We ran DFT-PBEsol on HfTi3 (P-6m2) and found that its E_form is 0.04 eV per atom.
We ran DFT-PBE on TaCo12Ga3 (P4/mmm) and found that its E_form is -0.10 eV per atom.
We ran DFT-PBE on Ga₂AlN₃ (R3, #146) and found that its E_form is -0.75 eV per atom.
When Cd₃B₂Ge₃C₂ (P6̄m2, #187) is calculated with DFT-PBE, the E_form is 0.88 eV per atom.
When Ge₂S₃Se (P3m1, #156) is calculated with PBE+D3(BJ), the E_form is -0.28 eV per atom.
We ran DFT-PBE on TlAlF4 (C2/c) (remark: doubtful: it includes the strain energy of another functional's geometry) and found that its E_form is -2.93 eV per atom.
When Ge₇Si₃ (R3m, #160) is calculated with DFT-PBEsol, the E_form is 0.02 eV per atom.
When ZnMgO₂ (P4/nmm, #129) is calculated with AM05 (remark: doubtful: it relaxed to a cell whose proportions differ from the given one's by over 8%), the E_form is -1.82 eV per atom.